Calculated properties

compound, symmetry, method, modulus of rigidity (G) [GPa], tensile modulus [GPa]
InOOH-type scandium oxide hydroxide, -, r2SCAN+rVV10, 83, 206
Li3P11, Cm, r2SCAN+rVV10, 23, 57
silicon oxide phosphate, R-3, r2SCAN+rVV10, 72, 170
Li3HgN, Pm-3m, DFT-r2SCAN, 32, 78
Zr8N5, R-3m, DFT-r2SCAN, 85, 221
TiNb5C4, R-3m, DFT-r2SCAN, 139, 350
Dy5Ni2Sb, I4/mcm, DFT-r2SCAN, 25, 66
gamma-lithium iron dioxide, -, DFT-r2SCAN, 83, 208